Simulation summary

When Hf2O3S in P21/c is calculated with r²SCAN, the mean specific surface energy of the Wulff polyhedron is 0.85 J m-2, the Wulff area ratio A_{hkl}/A_total for the dominant form is 52 %, the Wulff shape flatness is 2.39, the elongation of the crystal's equilibrium form is 1, the equilibrium crystal shape (ECS) sphericity Ψ is 0.80 and the formation energy ΔE_f for a 5 nm crystallite is -3.131 eV atom⁻¹.
We ran r²SCAN on V7Te in Pm-3 and found that its mean specific surface energy of the Wulff polyhedron is 2.08 J m-2, its Wulff shape flatness is 1, its elongation of the crystal's equilibrium form is 1, its equilibrium crystal shape (ECS) sphericity Ψ is 0.97 and its formation energy ΔE_f for a 5 nm crystallite is 0.126 eV atom⁻¹.
We ran r2SCAN+rVV10 on GaLiS3Si3Zn in C2/m, No. 12 and found that its mean specific surface energy of the Wulff polyhedron is 0.60 J m-2, its Wulff area ratio A_{hkl}/A_total for the dominant form is 60 %, its Wulff shape flatness is 2.87, its elongation of the crystal's equilibrium form is 1.07, its equilibrium crystal shape (ECS) sphericity Ψ is 0.74 and its formation energy ΔE_f for a 5 nm crystallite is -0.586 eV atom⁻¹.
When Sc6B8NF in P3m1 is calculated with GGA-PBEsol, the mean specific surface energy of the Wulff polyhedron is 1.11 J m-2, the Wulff area ratio A_{hkl}/A_total for the dominant form is 70 %, the Wulff shape flatness is 4.72, the elongation of the crystal's equilibrium form is 1, the equilibrium crystal shape (ECS) sphericity Ψ is 0.64 and the formation energy ΔE_f for a 5 nm crystallite is -1.103 eV atom⁻¹.
When Fe8Se18Sn in P-1, No. 2 is calculated with r2SCAN+rVV10, the mean specific surface energy of the Wulff polyhedron is 0.70 J m-2, the Wulff area ratio A_{hkl}/A_total for the dominant form is 55 %, the Wulff shape flatness is 2.11 and the formation energy ΔE_f for a 5 nm crystallite is -0.186 eV atom⁻¹.
When NaInSn3Se2S6 in P-3m1 is calculated with r2SCAN+rVV10, the mean specific surface energy of the Wulff polyhedron is 0.36 J m-2, the Wulff area ratio A_{hkl}/A_total for the dominant form is 37 %, the Wulff shape flatness is 2.15, the elongation of the crystal's equilibrium form is 1, the equilibrium crystal shape (ECS) sphericity Ψ is 0.83 and the formation energy ΔE_f for a 5 nm crystallite is -0.592 eV atom⁻¹.
When SrGa2Si2O8 in C2/c is calculated with r²SCAN, the mean specific surface energy of the Wulff polyhedron is 1.10 J m-2, the Wulff area ratio A_{hkl}/A_total for the dominant form is 28 %, the Wulff shape flatness is 1.02, the elongation of the crystal's equilibrium form is 1.13, the equilibrium crystal shape (ECS) sphericity Ψ is 0.92 and the formation energy ΔE_f for a 5 nm crystallite is -2.639 eV atom⁻¹.
We ran r²SCAN on F2O4SbTa in C2/m, No. 12 and found that its mean specific surface energy of the Wulff polyhedron is 0.47 J m-2, its Wulff area ratio A_{hkl}/A_total for the dominant form is 51 %, its Wulff shape flatness is 1.07, its elongation of the crystal's equilibrium form is 3.45, its equilibrium crystal shape (ECS) sphericity Ψ is 0.75 and its formation energy ΔE_f for a 5 nm crystallite is -2.411 eV atom⁻¹.